hexagonal Mg3Ru2Ga3 (space group P-62m); r²SCAN; reflectance (λ = 450 nm) 44 %; reflectance (λ = 550 nm) 47 %; reflectance (λ = 633 nm) 53 %; reflectance (λ = 650 nm) 54 %
tetragonal SrMgGa3 (space group I-4m2); r²SCAN; L* 81; CIELAB a* -1; b* (CIELAB color) 0.00; C*ab 1
hexagonal ordered Ga0.5Al0.5Te (space group P-6m2); r2SCAN+rVV10; effective hole mass parallel to the ab plane 1.1 mₑ; effective hole mass along the crystallographic c axis 0.15 mₑ
YbPdSn (space group Pnma); r²SCAN (remark: metallic, and in good metals electrons carry most of the heat); bulk-to-shear modulus ratio 2.96; longitudinal sound velocity 3.49 km/s; transverse sound velocity 1.68 km/s; vm 1.89 km/s; Debye temp. 201 K; κL,min 0.49 W/(m K)